Simulation summary

crystal & space group & method & result \\
\hline
orthorhombic La2BeO4 & Pnma & r²SCAN & static permittivity 20 \\
tetragonal Hf2TcIn & P4/mmm & r²SCAN & resistivity at 300 K of a square wire 8 nm wide in r2SCAN 61.3 μΩ cm \\
half-Heusler ScNiBi & F-43m & r²SCAN & net moment 0.0 μB/atom \\
rhombohedral Zn3(BO3)As & R3c & r²SCAN & volume 13 Å³/atom \\